DFT results

OsAl (Pm-3m), diffusion of interstitial B; r²SCAN + harmonic transition-state theory (remark: not checked against measurements); log₁₀ D (D in m²/s) at 100 °C -30.0; log₁₀ D (D in m²/s) at 400 °C -19.1; log₁₀ D (D in m²/s) at 800 °C -14.0; Arrhenius activation energy Ea of diffusion at 400 °C 1.82 eV; base-10 logarithm of the Arrhenius prefactor for diffusion in m²/s at 400 °C -5.5
organosilicate glass (SiCOH) with CH3/Si = 1 (Si22C22O33H66 model), one CH4 molecule, at one cell's bottleneck, centred 1.88 Å from the nearest atom of the undisturbed glass, closest contact H to H 2.06 Å, at the transition state; r²SCAN+rVV10 (remark: the glass is a bond-switching model; what the saddle joins is unconfirmed; the top is approximate, as no saddle converged); highest harmonic frequency of the guest (host atoms fixed) 3170 cm-1; 2nd highest harmonic frequency of the guest (host atoms fixed) 3150 cm-1; ω_harm of the guest (3rd highest mode, fixed host) 3130 cm-1; 4th highest harmonic frequency of the guest (host atoms fixed) 3020 cm-1; 5th highest harmonic frequency of the guest (host atoms fixed) 1550 cm-1; 6th highest harmonic frequency of the guest (host atoms fixed) 1540 cm-1
the gas-phase protolysis AlF3 + HI → AlF2I + HF; transition-state theory with Eckart tunneling on r²SCAN-D4//ωB97X-D3(BJ) (remark: the same calculation in ωB97M-V missed its lab check on rates; overstated, as the saddle lies below the reactants); log10 k at 100 °C (high-pressure limit, k in cm³ molecule⁻¹ s⁻¹) -14.2; log10 k at 200 °C (high-pressure limit, k in cm³ molecule⁻¹ s⁻¹) -13.0; log10 k at 300 °C (high-pressure limit, k in cm³ molecule⁻¹ s⁻¹) -12.3; log10 k at 400 °C (high-pressure limit, k in cm³ molecule⁻¹ s⁻¹) -11.8
fluorine at the coincidence-lattice interface of tungsten (110) with the nitrogen-terminated (111) face of TiN, one solute atom per 0.99 nm², matched at 14:13 surface cells, rotated by 0.8°, TiN strained by 0.8% and -2.2%; r2SCAN meta-GGA (remark: not checked against measurements; an idealized interface, with no sites tried inside the TiN); free-surface segregation energy in tungsten, solute on the W fracture surface, referenced to a bulk substitutional site (negative if bound) -6.98 eV
palladium silicide (P-62m), Si self-interstitial (Si_i); LAK + defect scattering theory (remark: not checked against measurements; the crystal distorts easily, so it may depend on the cell; a host atom left its site as it relaxed; may depend on the cell's size; may not be converged with the cell's size); direction-averaged residual resistivity per atomic percent in the dilute limit 33.2 μΩ cm per at.%
gas-phase reaction Al(dmap)I2 → Al(CH3N(CH2)CH2CH(CH3)O)I + HI, dmap: 1-dimethylamino-2-propoxide; transition-state theory on r²SCAN-D4//PBE0-D3(BJ) with Lindemann falloff (remark: the same calculation in ωB97M-V missed its lab check on main-group rates; the saddle lies below the separated products; a bond opens before this saddle, over an unknown barrier); log₁₀ kub (s⁻¹), upper bound at T = 300 °C and p(N2) = 100 Pa -10.5
gas-phase reaction Si(NMe2)3(SMe) → Si(NMe2)3 + SMe; a collision-limit estimate on PBE0-D3(BJ) (remark: not checked against measurements); log10(k∞,max/s⁻¹) at 200 °C -20.6; log10(k∞,max/s⁻¹) at 300 °C -13.6; log10(k∞,max/s⁻¹) at 400 °C -8.7
InGaZnO4 in the amorphous state, 12 O atoms (those within 4 Å of the defect) at an O vacancy (charge 0; the missing O was bonded to 2 In and 1 Zn; nearest metals In at 1.8 Å, In at 1.8 Å, Zn at 2.9 Å, Zn at 3.4 Å and Ga at 3.6 Å); r2SCAN meta-GGA (remark: not checked against measurements; a learned potential made the glass); average O 1s XPS binding-energy shift (initial-state approximation, referenced to the same atoms without the defect) 0.05 eV
isolated neutral B–Pd diatomic system, lowest electronic state found; scalar-relativistic r²SCAN; energy separation of the two lowest-lying electronic configurations found at an internuclear distance of 0.7 Å 0.40 eV
tetragonal (P42/nmc) HfO2 with Sc on 3.12% of the cation sites and F on 1.56% of the anion sites, stress-free, one quasi-random Hf31ScO63F cell; r2SCAN meta-GGA (remark: not checked against measurements; the tetragonal cell is distorted, and is tetragonal only on average); shortest pseudocubic lattice parameter 5.067 Å; intermediate pseudocubic lattice parameter 5.090 Å; long-axis lattice parameter of the pseudocubic cell 5.209 Å
Ag at the fcc Cu Σ9 (221)[1-10] symmetric tilt GB, one solute atom per 0.77 nm²; RPBE (remark: only its sign in r2SCAN was checked against measurements); effect of solute on work of separation, per solute atom, Rice-Wang (positive = cohesion-enhancing, negative = embrittling), ground-state solute site on either fracture surface -0.48 eV
the gas-phase dissociation IrHF2⁻ → IrHF⁻ + F; ωB97M-V//ωB97X-D3(BJ) (remark: not checked against measurements); 0 K dissociation energy 4.55 eV
the reaction MoOI2* → MoI2* + O* on Si-terminated Mo3Si(110); harmonic transition-state theory on rev-vdW-DF2 (remark: this method missed its lab check on barriers; the saddle has no imaginary mode on a rigid slab); log₁₀ of the forward rate constant kf (s⁻¹) at 200 °C 3.3; log₁₀ of the forward rate constant kf (s⁻¹) at 300 °C 5.0; log₁₀ of the forward rate constant kf (s⁻¹) at 400 °C 6.1; log10(k_rev/s⁻¹) at 300 °C, per site at unit coverages 7.2
zinc blende GeSi, Zr-for-Si substitution (ZrSi), ordered model, neutral, Zr relaxed off the site, 1e20 defects/cm³, 300 K, relaxation-time approximation; HSE06 (partly with r²SCAN force constants) + T-matrix and Boltzmann transport (remark: the same calculation in r2SCAN missed its lab check; from a small supercell, whose images affect the defect strongly; the real, disordered material conducts heat much less well); upper cutoff frequency for 50% of the cumulative phonon thermal conductivity 1.2 THz; phonon mean free path at 50% cumulative thermal conductivity 1000 nm
the reaction cyclo[C(CH2CH3)(SiH3)CHCHCHCH]* → (EtCp)* + SiH3* on Ni/Si-terminated NiSi(111); harmonic transition-state theory on rev-vdW-DF2 (remark: this method missed its lab check on barriers; a much lower path may exist; only an estimate, as no saddle converged); log₁₀ of the forward rate constant kf (s⁻¹) at 200 °C -0.7; log₁₀ of the forward rate constant kf (s⁻¹) at 300 °C 2.2; log₁₀ of the forward rate constant kf (s⁻¹) at 400 °C 4.2; log10(k_rev/s⁻¹) at 300 °C, per site at unit coverages -9.3; log10 γ at 300 °C, γ = reaction probability per gas-surface collision -2.3
bare Mo(110), C atom (bonded to H and 2 C, and to 3 Mo of the surface; one of 2 alike) of intact adsorbed RuCp2, coverage 0.89 per nm²; RPBE ΔSCF on r²SCAN+rVV10 geometries (remark: its lab check passed, but had no case like this; partly dissociated, with a bond stretched by over 18%); EB(C 1s) (EF = 0, calibrated to one experimental line) 284.63 eV
N on O's site in amorphous In-Ga-Zn oxide (In:Ga:Zn = 1:4:1), at an O site originally bonded to Ga at 1.91 Å, Zn at 1.92 Å, In at 2.44 Å, Fermi level at the conduction band minimum, against ½N2 and ½O2; r2SCAN meta-GGA (remark: a learned potential made the glass; not checked against measurements, and a related check on crystals missed; one site in one model); defect formation energy, q = +1 5.29 eV; defect formation energy, q = -1 3.57 eV
fluorinated wurtzite ZnO(10-10), with 11.9 F per nm², surface Zn atom (bonded to 3 F and O; 1.4 Å below the surface's top heavy atom; one of 4 alike); r²SCAN on r²SCAN+rVV10 geometries (remark: the surface is metastable, as it has a lower form); Bader charge on Zn in the ground state 1.45 e; Bader charge of Zn with the core hole (hole charge included) 2.05 e
tetragonal P42/nmc HfO2 with La and Nb substituting 3.12% and 3.12% of the cations, respectively, stress-free, one quasi-random Hf30LaNbO64 cell; r²SCAN+rVV10 (remark: not checked against measurements; the tetragonal cell is distorted, and is tetragonal only on average); mean high-frequency relative permittivity 4.75
niobium (Im-3m), freestanding NW (wire axis ∥ [110], D = 0.63 nm), 8 atoms per repeat, 300 K, current along the wire; r2SCAN meta-GGA (remark: not checked against measurements; very sensitive to the Fermi level); ballistic conductance at E − EF = -0.2 eV 6.07 G₀; ballistic conductance at E − EF = -0.1 eV 4.79 G₀; ballistic conductance at E − EF = +0.1 eV 4.60 G₀; ballistic conductance at E − EF = +0.2 eV 5.83 G₀
atomic O on the Si-terminated MnP-type RhSi(011) surface, axes b < a < c, 1.3 O atoms/nm², most stable site; r²SCAN+rVV10 on rescaled rev-vdW-DF2 geometries (remark: the same calculation in rev-vdW-DF2 missed its lab check on pure metals); ΔE_ads for H2O(g) + * → O* + H2(g) (negative if exothermic) 0.12 eV
bare Ru(0001) versus 4H-SiC(0001), with one OH on each top Si atom, initial uptake of tricarbonyl(trimethylenemethane)ruthenium after the inhibitor aniline (100 Pa; a layer with a one-molecule gap in each cell wherever it stays), precursor at 10 Pa; transition-state theory on rev-vdW-DF2//r²SCAN+rVV10 (no better than guessing on published processes) (remark: this method missed its lab check on sticking probabilities; first steps on ideal surfaces, not a film's selectivity; this approach missed its lab check on selectivity; uptake on Ru(0001) may be too high; uptake on hydroxylated SiC may be too high); log10 of the uptake rate on Ru(0001) over that on hydroxylated SiC at 150 °C 22.6; log10 of the uptake rate on Ru(0001) over that on hydroxylated SiC at 250 °C 19.0; log10 of the uptake rate on Ru(0001) over that on hydroxylated SiC at 350 °C 16.5
polar orthorhombic (Pca21) HfO2, (001) film at -1% biaxial strain, uniform polarization reversal through the tetragonal structure; r²SCAN+rVV10; volume per cation at the transition state 32.70 Å^3; calculated VBM–CBM gap (at the transition state) 5.25 eV
titanium trialuminide (I4/mmm), Ni-for-Ti substitution (NiTi); RPBE on r²SCAN geometries (remark: not checked against measurements); Ni impurity formation energy, referenced to bulk Ni and bulk Ti 1.13 eV
amorphous Al2O3 surface bearing 7.2 OH groups per nm², reaction O-H* + WF6 → O-WF5* + HF, 1.11 nm² cell, gas at 10 Pa; transition-state theory on HSE06-D3(BJ)//r²SCAN+rVV10 (remark: not checked against measurements; one patch of a glass that a learned potential made; other bonds change too; the slab has a lower form); Ea for desorption of the gaseous product (Arrhenius, 250 °C) 0.62 eV; log10 k in s⁻¹ for the product desorption step at 250 °C 9.9
Ru (0001), bare, reaction AlH3(NMe3) → AlH2(NMe3)* + H* (AlH3(NMe3) = trihydrido(trimethylamine)aluminium), 1.01 nm² cell; r²SCAN+rVV10; Bader net atomic charge of the reacting Ru at the saddle point -0.49 e; Bader net atomic charge of the reacting Al at the saddle point 2.20 e; Bader net atomic charge of the reacting H at the saddle point -0.25 e
GaMe3 adsorbed on hydroxylated anatase TiO2(001), with 4.7 terminal OH per nm², coverage 0.78 per nm², intact; rev-vdW-DF2//r²SCAN+rVV10 (remark: not checked against measurements; the real surface's reconstruction is left out); adsorption energy, defined as E(adsorbate/surface) − E(surface) − E(free adsorbate) -0.73 eV
vapor-phase P(SiH3) splitting into one phosphorus atom and SiH3; ωB97M-V//ωB97X-D3(BJ) (remark: not checked against measurements); bond dissociation energy at 0 K 2.72 eV
β-Si3N4(0001) with a mixed termination of 6.0 NH and 6.0 F per nm², etch step (*N)2(*NH)SiF + HF(g) → (*N)2SiF2···*NH2 (HF adding across the Si-N back bond (to *NH)), 1.50 nm² cell; HSE06-D3(BJ)//r²SCAN+rVV10 with a ωB97M-V cluster correction (remark: r2SCAN+rVV10 missed its lab check on barriers); E_act (adsorbed reactants → TS) 1.27 eV; ΔETS vs. isolated reactants 1.08 eV; backward barrier 0.80 eV
silicon (Fd-3m), ordered alloy with Be substituting for 1 of 16 Si atoms, neutral Si15Be cell of symmetry F-43m, in shear on (111) along [11-2], other stresses relaxed; r2SCAN meta-GGA; d(Si–Be) of the most stretched bond at shear strain γ = 17.5% 2.268 Å; d(Si–Be) of the most stretched bond at shear strain γ = 21% 2.279 Å; d(Si–Be) of the most stretched bond at shear strain γ = 24.5% 2.297 Å; d(Si–Be) of the most stretched bond at shear strain γ = 28% 2.319 Å; d(Si–Be) of the most stretched bond at shear strain γ = 31.5% 2.345 Å; d(Si–Be) of the most stretched bond at shear strain γ = 35% 2.371 Å
H2O2 adsorbed on bare α-quartz SiO2(0001), closed by siloxane bridges, coverage 0.70 per nm², intact; ωB97M-V//r²SCAN+rVV10 (remark: not checked against measurements); adsorption energy, defined as E(adsorbate/surface) − E(surface) − E(free adsorbate) -0.29 eV
HfO2/SiO2 on Si(001) (model 2), O atom (bonded to 2 Si at 1.61 to 1.64 Å with an angle of 178°; 2.5 Å into the amorphous SiO2 from the Si/SiO2 interface at the channel's upper face) in a stack; HSE06 hybrid DFT (remark: one small model of the interface); q_IAO(O) in the ground state -0.92 e